Simulation summary

| compound | symmetry | system | theory | remark | result |
|---|---|---|---|---|---|
| tetragonal yttrium oxyfluoride | #129 | point defect V_O | r2SCAN with HSE06 band edges | further charges may be stable | number of unpaired electrons per defect of charge +2 0.00; number of unpaired electrons per defect of charge +1 1; number of unpaired electrons per defect of charge 0 0.00; number of unpaired electrons per defect of charge -1 1; number of unpaired electrons per defect of charge -2 0.00 |
| LiNbO3-type magnesium metastannate | - | point defect O_i | r2SCAN with HSE06 band edges | - | number of unpaired electrons per defect of charge +2 0.00; number of unpaired electrons per defect of charge +1 1; number of unpaired electrons per defect of charge 0 0.00; number of unpaired electrons per defect of charge -2 0.00 |
| Cs2Rb3Br5 | #12 | point defect O_Br, lattice site 4i, frac. coords [0.21, 0, 0.3] | r2SCAN+rVV10 with HSE06 band edges | - | number of unpaired electrons per defect of charge +2 1; number of unpaired electrons per defect of charge +1 0.00; number of unpaired electrons per defect of charge 0 1; number of unpaired electrons per defect of charge -1 0.00 |
| Li2HfO3 (lithium hafnate) | #15 | point defect O_i | r2SCAN with HSE06 band edges | - | number of unpaired electrons per defect of charge +2 0.00; number of unpaired electrons per defect of charge +1 1; number of unpaired electrons per defect of charge 0 0.00; number of unpaired electrons per defect of charge -1 1; number of unpaired electrons per defect of charge -2 0.00 |
| La2SiO4Se | Pbcm | Se on O's site, site 8e at 0.45 0.23 0.62 | r2SCAN with HSE06 band edges | further charges may be stable | number of unpaired electrons per defect of charge +2 0.00; number of unpaired electrons per defect of charge +1 1; number of unpaired electrons per defect of charge 0 0.00; number of unpaired electrons per defect of charge -1 1; number of unpaired electrons per defect of charge -2 0.00 |
| Y2WO6 (yttrium oxytungstate) | #19 | point defect O_i | r2SCAN with HSE06 band edges | - | number of unpaired electrons per defect of charge +2 0.00; number of unpaired electrons per defect of charge +1 1; number of unpaired electrons per defect of charge 0 0.00; number of unpaired electrons per defect of charge -2 0.00 |
| Bi12SiO20 (bismuth silicon oxide) | #197 | point defect Eu_Bi | r2SCAN with HSE06 band edges | - | number of unpaired electrons per defect of charge 0 6; number of unpaired electrons per defect of charge -1 7 |
| AgAlSiSe4 | #82 | point defect N_Se | r2SCAN+rVV10 with HSE06 band edges | further charges may be stable | number of unpaired electrons per defect of charge 0 1; number of unpaired electrons per defect of charge -1 0.00 |
| HfTi3O8 | #2 | point defect O_i | r2SCAN with HSE06 band edges | - | number of unpaired electrons per defect of charge +2 0.00; number of unpaired electrons per defect of charge +1 1; number of unpaired electrons per defect of charge 0 0.00; number of unpaired electrons per defect of charge -2 0.00 |
| V2O3(SeO4)2 | #15 | point defect Li_i | r2SCAN with HSE06 band edges | - | number of unpaired electrons per defect of charge +1 0.00; number of unpaired electrons per defect of charge 0 1 |
| CdInSbTe | #160 | point defect V_In | r2SCAN+rVV10 with HSE06 band edges | - | number of unpaired electrons per defect of charge +1 0.00; number of unpaired electrons per defect of charge -1 0.00; number of unpaired electrons per defect of charge -2 1; number of unpaired electrons per defect of charge -3 0.00 |
| Tb3ONSe2 | #12 | point defect As_Se, lattice site 4i, frac. coords [0.37, 0, 0.53] | r2SCAN with HSE06 band edges | further charges may be stable | number of unpaired electrons per defect of charge +1 0.00; number of unpaired electrons per defect of charge 0 1; number of unpaired electrons per defect of charge -1 0.00 |
| Ag2InAlSe4 | #82 | point defect Mg_Al | r2SCAN+rVV10 with HSE06 band edges | - | number of unpaired electrons per defect of charge 0 1; number of unpaired electrons per defect of charge -1 0.00 |
| Ca5SeS4 | #12 | point defect V_Se | r2SCAN with HSE06 band edges | further charges may be stable | number of unpaired electrons per defect of charge +2 0.00; number of unpaired electrons per defect of charge +1 1; number of unpaired electrons per defect of charge 0 0.00 |
| Sn7GeO16 | #71 | point defect Al_Sn, site at 0 0 0, multiplicity 2, Wyckoff letter a | r2SCAN with HSE06 band edges | further charges may be stable | number of unpaired electrons per defect of charge 0 1; number of unpaired electrons per defect of charge -1 0.00 |
| K3AlP2 | #2 | point defect Al_i | r2SCAN+rVV10 with HSE06 band edges | - | number of unpaired electrons per defect of charge +2 1; number of unpaired electrons per defect of charge +1 0.00 |